Calculated properties

Calculations on loss of I⁻ from gaseous RhOI⁻ to give RhO with ωB97M-V//ωB97X-D3(BJ) (remark: not checked against measurements) yield an energy change on dissociation at 0 K of 2.27 eV.
Calculations on CHCl3⁺ → Cl⁺ + CHCl2 in the gas phase with ωB97M-V//ωB97X-D3(BJ) (remark: not checked against measurements; may be wrong, to judge by measurements) yield an energy change on dissociation at 0 K of 5.08 eV.
Calculations on the gas-phase dissociation ZrCl4(NCMe)⁻ (in loosely held pieces) → ZrCl4⁻ + MeCN (NCMe: acetonitrile) with ωB97M-V//ωB97X-D3(BJ) (remark: not checked against measurements) yield an energy change on dissociation at 0 K of 0.41 eV.
With ωB97M-V//ωB97X-D3(BJ), we obtain for CH2FCHF⁺ → F⁺ + C2H3F in the gas phase (parent molecule: 1,2-difluoroethyl radical) (remark: not checked against measurements) an energy change on dissociation at 0 K of 11.00 eV.
With ωB97M-V//ωB97X-D3(BJ), we obtain for the gas-phase dissociation CClBrI⁺ → CClI⁺ + Br (remark: not checked against measurements) an energy change on dissociation at 0 K of 3.16 eV.
With ωB97M-V//ωB97X-D3(BJ), we obtain for the gas-phase dissociation GaMe2(OH)⁻ → GaMe2 + OH⁻ (remark: not checked against measurements; the ion is at best metastable) an energy change on dissociation at 0 K of 2.83 eV.
With ωB97M-V//ωB97X-D3(BJ), we obtain for gas-phase cleavage of IrCl(CO)⁺ into IrCl and CO with charge retention on CO (remark: not checked against measurements) an energy change on dissociation at 0 K of 7.38 eV.
With ωB97M-V//ωB97X-D3(BJ), we obtain for the gas-phase dissociation YMe2(OH)⁻ → YMe2 + OH⁻ (remark: not checked against measurements) an energy change on dissociation at 0 K of 4.32 eV.
Calculations on the gas-phase dissociation SeMe(SMe)⁺ → Se(SMe)⁺ + CH3 with ωB97M-V//ωB97X-D3(BJ) (remark: not checked against measurements) yield an energy change on dissociation at 0 K of 2.93 eV.
With ωB97M-V//ωB97X-D3(BJ), we obtain for the gas-phase dissociation RuCp(SiH3)(CO)⁺ → RuCp(SiH3) + CO⁺ (remark: not checked against measurements) an energy change on dissociation at 0 K of 9.67 eV.
With ωB97M-V//ωB97X-D3(BJ), we obtain for PF2⁺ → F⁺ + PF in the gas phase (remark: not checked against measurements) an energy change on dissociation at 0 K of 13.91 eV.
With ωB97M-V//ωB97X-D3(BJ), we obtain for the gas-phase dissociation TaCl3(OMe)⁻ → TaCl3⁻ + OCH3 (remark: not checked against measurements; spin-contaminated; a ground state's spin is unsure) an energy change on dissociation at 0 K of 4.76 eV.